Within HSE06@PBE, a two-dimensional crystal of CaH<sub>4</sub>ZnO<sub>4</sub> (+0.5% in-plane biaxial strain) is found to have a theoretical direct gap E<sub>g</sub>,dir of 4.727 eV.